DFT results

According to DFT-r2SCAN, the (013) surface of NdNiRu (Imma) has a surface energy of 1.6 J/m^2.
At the r2SCAN+rVV10 level, the (001) surface of Ti3Te2 (I4/mmm) shows a surface energy of 0.2 J/m^2.
According to DFT-PBEsol, the (130) surface of Zr3ZnN (Cmcm) has a surface energy of 1.9 J/m^2.
At the DFT-r2SCAN level, RuLuB2(100) surface (#62) shows a surface energy of 2.6 J/m^2.
At the DFT-r2SCAN level, Y2GeO2(102) surface (#139) shows a surface energy of 0.7 J/m^2.
According to DFT-r2SCAN, the (01-1) surface of Mg7GeSb8F40 (P1) has a surface energy of 0.4 J/m^2.
At the DFT-r2SCAN level, BeZn15Ba8O24(101) surface (#42) (remark: may be polar) shows a surface energy of 0.9 J/m^2.
According to RPBE, RuGe2(111) surface (#12) has a surface energy of 1.1 J/m^2.
At the r2SCAN+rVV10 level, ordered Na1.5Li0.5Ga2Se3(10-1) surface (#12) shows a surface energy of 0.4 J/m^2.
According to DFT-r2SCAN, the (110) surface of delta′-LiAl3 (Pm-3m) has a surface energy of 0.9 J/m^2.
According to DFT-r2SCAN, the (001) surface of CuTa2Te4 (Pm) has a surface energy of 0.3 J/m^2.
According to r2SCAN+rVV10, SnSr4N4(011) surface (#2) has a surface energy of 1.0 J/m^2.